Computed values

hexagonal La2O3 (P-3m1), interstitial Pd / HSE06 (remark: a further charge may be stable; a lower state may be missing; this method missed its lab check) / lowest value of q among the stable charge states: -2 e
GaAl7N8 (Cm), Na substitutional on Al (Na_Al), an ordered alloy, on the 2a site with 4 N neighbours at a mean 1.90 Å / DD-RSH-CAM (remark: a lower state may be missing; a further charge may be stable) / lowest value of q among the stable charge states: -2 e
rhombohedral BaTiO3, Zn substitutional on Ti (Zn_Ti) / HSE06 / lowest value of q among the stable charge states: -2 e
orthorhombic perovskite PbZrO3 (Pbam), Co substitutional on Pb (Co_Pb), on the 4g site with 4 O neighbours at a mean 2.50 Å / r2SCAN with HSE06 band edges (remark: this method missed its lab check) / lowest value of q among the stable charge states: -3 e